{"compound": "lanthanum copper oxide La2Cu2O5", "space_group": "Pbam", "system": "(010)-oriented surface, 5.2 Å thick film", "method": "GGA-PBEsol", "surface energy [J/m²]": 0.66}
{"compound": "RuSb", "space_group": "Pnma", "system": "(010) surface, 3.8 Å film", "method": "PET-OMat-S (machine-learned potential)", "surface energy [J/m²]": 0.84}
{"compound": "Cd-Sn-Bi compound CdSnBi2", "space_group": "I-42d", "system": "(110)-oriented surface, 9.5 Å thick film", "method": "PET-OMAD-S (machine-learned potential)", "surface energy [J/m²]": 0.32}
{"compound": "Ta2WMoP4", "space_group": "P-6m2", "system": "(11-20) surface, 6.5 Å film", "method": "r2SCAN+rVV10", "surface energy [J/m²]": 2.83}
{"compound": "lutetium oxide LuO2", "space_group": "C2/m", "system": "(010)-oriented surface, 5.3 Å thick film", "method": "optB88-vdW", "remark": "doubtful: it includes the strain energy of another functional's geometry", "surface energy [J/m²]": 1.78}
{"compound": "tantalum vanadium nitride TaV2N", "space_group": "C2/m", "system": "(001)-oriented surface, 8.4 Å thick film", "method": "LDA", "remark": "doubtful: it includes the strain energy of another functional's geometry", "surface energy [J/m²]": 3.98}
{"compound": "Mg-Zr-Ti compound Mg2ZrTi", "space_group": "P4mm", "system": "(110)-oriented surface, 6.3 Å thick film", "method": "PET-OMAD-S (machine-learned potential)", "surface energy [J/m²]": 1.24}
{"compound": "NiAuSnSb", "space_group": "P3m1", "system": "(11-20) surface, 4.1 Å film", "method": "LDA", "remark": "doubtful: it includes the strain energy of another functional's geometry", "surface energy [J/m²]": 1.03}
{"compound": "CoPtCu4", "space_group": "P-3m1", "system": "(10-10) surface, 6.7 Å film", "method": "HSE12s", "remark": "doubtful: it includes the strain energy of another functional's geometry", "surface energy [J/m²]": 1.53}
{"compound": "HfTi2SiO8 (010) surface", "space_group": "Imm2", "system": "9.7 Å thick film", "method": "TM", "remark": "doubtful: it includes the strain energy of another functional's geometry", "surface energy [J/m²]": 1.19}
{"compound": "ErFe2Si2", "space_group": "I4/mmm", "system": "(100) surface, 3.9 Å film", "method": "MACE-MPA-0 (machine-learned potential)", "surface energy [J/m²]": 2.03}
{"compound": "Sc-Fe-Ir-Rh compound ScFeIrRh", "space_group": "F-43m", "system": "(110)-oriented surface, 6.5 Å thick film", "method": "BEEF-vdW", "remark": "doubtful: it includes the strain energy of another functional's geometry", "surface energy [J/m²]": 1.70}
{"compound": "TlInF3", "space_group": "C2/m", "system": "(110) surface, 16.7 Å film", "method": "GGA-PBEsol", "surface energy [J/m²]": 0.20}
{"compound": "FrAt (110) surface", "space_group": "Pm-3m", "system": "16.5 Å thick film", "method": "PET-MAD-S 1.6 (machine-learned potential)", "surface energy [J/m²]": 0.16}
{"compound": "manganese cobalt cadmium silicide MnCoCdSi", "space_group": "P4mm", "system": "(110)-oriented surface, 7.8 Å thick film", "method": "GGA-PBEsol", "surface energy [J/m²]": 1.71}
{"compound": "ScBiS2", "space_group": "C2/c", "system": "(010) surface, 3.6 Å film", "method": "GGA-PBEsol", "surface energy [J/m²]": 0.59}